Calculated properties

cubic Cu (Fm-3m), pair of substitutional Mn and F atoms on the Cu sublattice, 108-site supercell, 4.00 Å apart, on lattice sites 3.57 Å apart, sharing no host neighbours / PBEsol on rescaled r²SCAN geometries (remark: the same calculation in r2SCAN missed its lab check on indium's pairs in Cu and Ag) / binding energy (positive if they attract) -0.014 eV